Simulation summary

Within PBEsol, rhombohedral PdPt3As8 in R-3, #148 (remark: doubtful) is found to have a density of states within about 0.4 eV of the Fermi level of 0.107 states/eV per atom.
Within MS1, orthorhombic AgAu2Cu5 in Cmmm, #65 is found to have a density of states within about 0.4 eV of the Fermi level of 0.267 states/eV per atom.
Within r2SCAN, corundum-type Ti2O3 in R-3c is found to have a density of states within about 0.4 eV of the Fermi level of 0.533 states/eV per atom and a highest zone-centre vibration of the computed cell of 549.5 cm⁻¹.
cubic TiNi2 in Fd-3m, #227 was studied in HSE06, where its density of states within about 0.4 eV of the Fermi level equals 0.776 states/eV per atom.
Within HSE06, monoclinic BaZnIn in C2/m, #12 is found to have a density of states within about 0.4 eV of the Fermi level of 0.557 states/eV per atom.
tetragonal TlBi in P4/mmm, #123 was studied in PBEsol, where its density of states within about 0.4 eV of the Fermi level equals 0.505 states/eV per atom and its highest zone-centre vibration of the computed cell equals 70.55 cm⁻¹.
Within PBEsol, HfCoPt2 in P4/mmm (remark: doubtful: it relaxed to a cell whose proportions differ from the given one's by over 8%) is found to have a density of states within about 0.4 eV of the Fermi level of 0.602 states/eV per atom, a spin polarisation near the Fermi level of -53.18 % and a largest spin moment on one atom of 0.847 μB.
Within AM05, WSnO4 in Cmmm is found to have a density of states within about 0.4 eV of the Fermi level of 0.478 states/eV per atom.
hexagonal ZrMo2N3 in P-6m2, #187 (fixed ZrNb2N3 cell) was studied in PBEsol, where its density of states within about 0.4 eV of the Fermi level equals 0.560 states/eV per atom.
rhombohedral MoS2 in R-3m, #166 was studied in LDA, where its density of states within about 0.4 eV of the Fermi level equals 0.460 states/eV per atom.
rhombohedral Ga3Al4P6Bi in R3m, #160 was studied in HSE06, where its density of states within about 0.4 eV of the Fermi level equals 0.075 states/eV per atom.
Within PBEsol, monoclinic Hf3ZrZn2N2 in Cm, #8 is found to have a density of states within about 0.4 eV of the Fermi level of 0.439 states/eV per atom, a shear modulus (Hill average) of 80.27 GPa, a Young's modulus (Hill average) of 204.1 GPa, a highest zone-centre vibration of the computed cell of 554.4 cm⁻¹, an energy of mixing from Hf2ZnN and Zr2ZnN in the R-3m structure of -2.668 meV/atom and a Poisson's ratio (Hill average) of 0.271.
monoclinic Ag2P2O7 in C2/m, #12 (shear strain of +2.25% between the [001] and [010] directions) was studied in PBEsol, where its density of states within about 0.4 eV of the Fermi level equals 0.304 states/eV per atom, its energy relative to the unstrained cell equals 0.807 meV/atom and its shear stress equals 0.887 GPa.
tetragonal Ca6Mg3CdAl2 in I4mm, #107 was studied in PBEsol, where its density of states within about 0.4 eV of the Fermi level equals 0.666 states/eV per atom, its shear modulus (Hill average) equals 16.77 GPa, its Young's modulus (Hill average) equals 42.75 GPa, its highest zone-centre vibration of the computed cell equals 221.4 cm⁻¹, its energy of mixing from Ca3Mg2Al and Ca3Cd2Al in the P4/mmm structure equals 1.264 meV/atom and its Poisson's ratio (Hill average) equals 0.275.
monoclinic In6N3S2O in C2/m, #12 was studied in vdW-DF3-opt2, where its density of states within about 0.4 eV of the Fermi level equals 0.252 states/eV per atom.
Within r2SCAN, tetragonal Rh2Co4AlGa5 in I4/mmm, #139 is found to have a density of states within about 0.4 eV of the Fermi level of 0.358 states/eV per atom, a spin polarisation near the Fermi level of 21.68 % and a largest spin moment on one atom of 0.693 μB.
Within HSEsol+SOC, trigonal Ba3Sc2ZrO9 in P-3m1, #164 ((11-20) in-plane biaxial strain of +4.5%, no out-of-plane cell relaxation) is found to have a density of states within about 0.4 eV of the Fermi level of 0.579 states/eV per atom, an energy relative to the unstrained cell of 54.57 meV/atom and a mean in-plane stress, positive in tension of 12.16 GPa.
Sn2S3Te in Pmn21 was studied in r2SCAN+rVV10, where its density of states within about 0.4 eV of the Fermi level equals 0.095 states/eV per atom.
Within PBEsol, cubic Nb4Rh4SbP3 in P-43m, #215 (remark: doubtful: two programs disagree under PBEsol) is found to have a density of states within about 0.4 eV of the Fermi level of 0.867 states/eV per atom.
orthorhombic HfRu2TiO8 in Cmm2, #35 was studied in PBEsol, where its density of states within about 0.4 eV of the Fermi level equals 0.481 states/eV per atom, its shear modulus (Hill average) equals 98.28 GPa, its Young's modulus (Hill average) equals 261.5 GPa, its Poisson's ratio (Hill average) equals 0.330, its longitudinal speed of sound in a polycrystal equals 7.384 km/s and its transverse speed of sound in a polycrystal equals 3.717 km/s.
tetragonal Pd2PtSn in P4/mmm, #123 was studied in HSE06, where its density of states within about 0.4 eV of the Fermi level equals 0.248 states/eV per atom, its highest zone-centre vibration of the computed cell equals 207.7 cm⁻¹ and its energy of mixing from Pt3Sn and Pd3Sn in the Pm-3m structure equals -7.415 meV/atom.
tetragonal Cu2SiO4 in I-42d, #122 (under biaxial strain of +1.6% in the (001) plane) was studied in LDA+U, where its density of states within about 0.4 eV of the Fermi level equals 0.365 states/eV per atom, its spin polarisation near the Fermi level equals -32.45 % and its largest spin moment on one atom equals 0.698 μB.
trigonal Pt5Se6Te4 in P3m1, #156 (uniaxially strained by +2.25% along [11-20]) was studied in r2SCAN+D3(BJ), where its density of states within about 0.4 eV of the Fermi level equals 0.308 states/eV per atom, its energy relative to the unstrained cell equals 4.260 meV/atom and its uniaxial stress, positive in tension equals 2.795 GPa.
monoclinic AuAg2Zn in C2/m, #12 was studied in r2SCAN, where its density of states within about 0.4 eV of the Fermi level equals 0.275 states/eV per atom.
trigonal Pb3Ge2Sn in P3m1, #156 was studied in LDA (remark: doubtful: it relaxed to a cell whose proportions differ from the given one's by over 8%), where its density of states within about 0.4 eV of the Fermi level equals 0.263 states/eV per atom.
Within SG4, tetragonal Mo2H in I41/amd, #141 (fixed V2H cell) is found to have a density of states within about 0.4 eV of the Fermi level of 0.658 states/eV per atom.
cubic Co3NiSi8 in Pm-3m, #221 ((110) in-plane biaxial strain of +4.5%, no out-of-plane cell relaxation) was studied in r2SCAN, where its density of states within about 0.4 eV of the Fermi level equals 0.312 states/eV per atom, its energy relative to the unstrained cell equals 62.40 meV/atom and its mean in-plane stress, positive in tension equals 15.78 GPa.
monoclinic InAl6Sb3As4 in C2/m, #12 (at 8 GPa) was studied in r2SCAN+SOC, where its density of states within about 0.4 eV of the Fermi level equals 0.306 states/eV per atom.
Within WC, trigonal TiCo5S6 in P-31m, #162 is found to have a density of states within about 0.4 eV of the Fermi level of 0.869 states/eV per atom.
Within r2SCAN+SOC, monoclinic In2CuGa3O6 in C2/m, #12 (under biaxial strain of -3% in the (001) plane) is found to have a density of states within about 0.4 eV of the Fermi level of 0.208 states/eV per atom.
Within PBEsol, orthorhombic Zr6Ta3IrRh2 in Cmmm, #65 is found to have a density of states within about 0.4 eV of the Fermi level of 0.892 states/eV per atom, a highest zone-centre vibration of the computed cell of 214.8 cm⁻¹ and an energy of mixing from Zr2TaRh and Zr2TaIr in the P4/mmm structure of -4.229 meV/atom.
Within AM05, IrPb in P63/mmc is found to have a density of states within about 0.4 eV of the Fermi level of 0.619 states/eV per atom.